Simulation summary

ωB97M-V//r2SCAN+rVV10 predicts that AsH₃ on Si(111) terminated by one H atom per surface Si atom (coverage 0.87 per nm², intact) (remark: not checked against measurements) has an adsorbate binding energy Eb (more negative = stronger binding) of -0.17 eV.

r2SCAN+rVV10 gives SiHCl₃ on the α-cristobalite SiO₂(101) facet with 4.9 Si–CH₃ moieties per nm² (coverage 0.61 per nm², intact) (remark: not checked against measurements) an adsorbate binding energy Eb (more negative = stronger binding) of -0.32 eV.